Simulation summary

* ZnFe2Se4O12 (Pc, no. 7): r2SCAN+U shifted to the HSE06 gap refractive index in the long-wavelength limit 1.95, electronic part of the relative permittivity (ε_el) 3.80, optical constant n at 589 nm 2.02, long-wavelength birefringence 0.032, birefringence Δn at 589 nm 0.033, Abbe number 18